Calculated properties

Formula	Symmetry	Method	Remark	Result
ordered Ba0.25Sr0.75O2	Pmm2	MGGAC	-	reflectance (589 nm) 6.519 %; n at 589 nm 1.686; imaginary part of the refractive index at 589 nm 0.000; n at 193 nm 1.845; imaginary part of the refractive index at 193 nm 0.152
Cd2Zn3HgS3Se3	Cm	HSE06 hybrid DFT	doubtful: the k-mesh, or the interpolation on it, may be too coarse	reflectance (589 nm) 21.84 %; n at 589 nm 2.751; imaginary part of the refractive index at 589 nm 0.104